Simulation summary

- LuCdF5 [P21/c]: PBE0 formation energy -3.41 eV/atom
- Zr₆NbN₈ [P4₃32, no. 212]: DFT (r2SCAN) formation energy -1.78 eV/atom
- Zn₁₃Sb₈As₂ [C2, no. 5]: DFT (r2SCAN) formation energy -0.05 eV/atom
- Li₂YAg₂Te₄ [P3̄m1, no. 164]: r2SCAN+D4 formation energy -0.87 eV/atom
- Fe₃Sb [Pmmn, no. 59]: DFT (r2SCAN) formation energy 0.11 eV/atom
- ScRuGe [P-62m]: DFT (r2SCAN) formation energy -0.85 eV/atom
- HgZnSi₂As₄ [I4̄2m, no. 121]: DFT (r2SCAN) formation energy -0.09 eV/atom
- Nd₂BeO₄ [Pna2₁, no. 33]: DFT (r2SCAN) formation energy -3.43 eV/atom